Crystal; Symmetry; System; Theory; Remark; Result
monoclinic Rh15IrPt20; Cm, No. 8; -; r2SCAN+SOC; -; electronic density of states near the Fermi level (within about 0.4 eV) 1.454 states/eV per atom
monoclinic Ag2CuIn4; C2/m, No. 12; -; DFT (r2SCAN); -; "a-axis lattice constant 12.48 Å; b 4.360 Å; c-axis length 5.753 Å; D_calc 8.295 g/cm3; mean nearest-neighbor separation 2.685 Å; interaxial angle β in the conventional cell 109.2 °"
theta-TaN; P-6m2, No. 187; vanadium replacing Ta, 1 in 18; PET-MAD-S 1.6 (machine-learned potential); -; energy of substitution -0.17 eV
cubic Ba3SiO5; P-43m, No. 215; -; GW (G0W0 from HSE06); -; "calculated largest eigenvalue gap in the neighborhood of the Fermi level 4.764 eV; calculated occupied-unoccupied gap 4.764 eV"
orthorhombic SrCu; Pnma, No. 62; neutral Sr self-interstitial, 32-atom cell, Sr-rich; DFT (LDA); doubtful: it includes the strain energy of another functional's geometry; defect formation enthalpy ΔH_f 1.03 eV
rhombohedral Sn2Se3 (0001); R-3c, No. 167; 13.0 Å film; DFT (PBEsol); -; electronic density of states near the Fermi level (within about 0.2 eV) 0.320 states/eV per atom
orthorhombic Ag2In (001); Cmcm, No. 63; 7.2 Å film; r2SCAN+SOC; -; vacuum work function 4.33 eV
IrO2; Pa-3; N substituting for O, 1 in 16; DFT (r2SCAN); -; "a-axis lattice constant 4.879 Å; mean distance between the dopant and its 3 nearest neighbours 1.940 Å; change in average atomic volume -0.112 %"